Calculated properties

With HSE, we obtain for an Y-for-Si substitution in silicon carbodiimide nitride (Si2CN4) (Aea2) (remark: the host's gap may be too narrow; not checked against measurements) an E(+3/0) - E_VBM of 0.72 eV, an E_CBM - E(+3/0) of 5.07 eV, an E(0/-1) - E_VBM of 0.80 eV and an E_CBM - E(0/-1) of 4.98 eV.
With rev-vdW-DF2, we obtain for an ordered monolayer of the phosphonic acid C2H7O3P (R-PO(OH)2 → RPO3H* + ½ H2, R = ethyl) on bare Ni(111) (3.85 molecules per nm², 1 per cell) (remark: not checked against measurements; uncertain by about 0.2 μB) a FM slab spin moment difference, coated minus uncoated of 0.2 μB per molecule.
Calculations on a N monovacancy next to a Be-for-Ga substitution in gallium nitride (GaN) (charge +1, spin 1/2, about C3v symmetry, nucleus: Ga with 4 N at 1.94 to 1.97 Å, 5.26 Å from the atom with the most spin, mean of 3 alike) with DD-PBE0 on HSE06 geometries (remark: this charge is never the stable one; rough, as it's sensitive to the k-mesh; the isotropic part lacks core polarization) yield a ⁶⁹Ga isotropic hyperfine coupling of 14.9 MHz and an anisotropic part (A∥ − a_iso)/2 of the ⁶⁹Ga hyperfine interaction of 0.55 MHz.
Calculations on substitutional Ga at the Si site 3.8 Å below the Co/Si-terminated CoSi2(110) surface with BEEF-vdW on rescaled rev-vdW-DF2 geometries (remark: the same calculation in rev-vdW-DF2 missed its lab check on pure metals) yield a ΔE_sub (Ga from GaH3(g) − 3/2 H2(g), Si to Si(s)) of -0.73 eV.
Calculations on the product complex for the gas-phase protonolysis reaction Rh(CH3O)2F4 + CH3OH → Rh(CH3O)3F3 + HF (quartet) with ωB97X-D3(BJ) yield a ΔS with respect to the free reactants at 298 K and 1 bar of -159.1 J/(mol K), a fluorine–hydrogen interatomic distance for the additional bond joining the reactants of 1.47 Å, a Mayer bond order (MBO) of the additional F–H bond linking the reactants of 0.16, a Σq_Hirshfeld (atoms of reactant 1) of -0.26 e and an integrated spin density on the atoms of reactant 1 of 2.19.
With HSE06 on r2SCAN geometries, we obtain for an In atom (bonded to 6 O; 2.70 Å from the defect) at interstitial H (charge -1; as a hydroxyl; nearest metals Zn at 2.5 Å, Zn at 2.5 Å, In at 2.7 Å, In at 2.9 Å and Zn at 3.0 Å) in amorphous In-Zn oxide (In:Zn = 1:2) (remark: such values missed their lab check, which had only other elements; a learned potential made the glass; it may ionize in a larger cell; metals trap two of the electrons, and in HSE06 such forms are almost never as stable as charge +1; includes a lasting rearrangement of the glass) a C_Q(¹¹⁵In) of 300 MHz.
With r²SCAN, we obtain for Au on Si's site in zinc-blende SiGe (F-43m) (an ordered alloy, in its lowest form at each charge) (remark: the spin is unsure; not checked against measurements) an E(+1/0) - E_VBM of 0.12 eV, a d(E_T − E_V)/dp, +1/0 level of -1 meV/GPa and a ∂(E_CBM − ε(+1/0))/∂P of -17 meV/GPa.
Calculations on interstitial As in monoclinic HfO2 (P21/c) (charge +3, no free-carrier scattering, 1e20 defects/cm³, averaged over directions) with r2SCAN + T-matrix and Boltzmann transport (remark: this method missed its lab check on dopants that give free carriers; the defect's scattering is probably a little low; the host's anharmonic force constants fit less well than usual) yield a κ_L (300 K, massless defect, IFC perturbation only) of 9.60 W m⁻¹ K⁻¹.
Calculations on CH3OH(ads) → CH2OH(ads) + H(ads) on MeCp-covered Rh(111) (1.9 MeCp/nm²) (1.57 nm² cell) with harmonic transition-state theory on optB88-vdW//rev-vdW-DF2 (remark: the same calculation in rev-vdW-DF2 missed its lab check on clean surfaces' barriers; any barrier to entering the layer is left out) yield a log10(reaction probability per collision from the gas) at 300 °C, site blocking by the layer ignored of -3.7.
Calculations on an N atom (bonded to 2 C and Si) of intact adsorbed SiH3(NiPr2) on bare anatase TiO2(101) (coverage 0.86 per nm²) with PBEsol ΔSCF on r2SCAN+rVV10 geometries (remark: its lab check passed, but had no case like this) yield a binding energy E_b of the nitrogen 1s level with respect to the vacuum level of the surface without adsorbates (calibrated to one measured line) of 403.62 eV.
With r²SCAN, we obtain for the (11-26) symmetric tilt boundary about the [1-100] axis in hexagonal close-packed Hf (remark: not checked against measurements; a lower structure may exist) an ideal fracture energy referenced to plain, relaxed crystal surfaces of 3.47 J/m^2.
Calculations on the band of the C-H stretch of CH bonded to two C and O (one mode per cell) at the reacting site after the step O-AlMe(OiPr)* + H2O → O-Al(OH)(OiPr)* + CH4 (earlier: AlMe2(OiPr) monomer binds at O-H and loses Me as CH4) on amorphous InGaZnO4 surface model (OH coverage = 6.9 nm⁻²) (1.2 nm² cell) with rev-vdW-DF2 (remark: not checked against measurements; one small patch, and a learned potential made the glass; the product may have lower forms) yield an infrared intensity I_⊥ (per cell, field perpendicular to the surface plane) of 0.2 km/mol.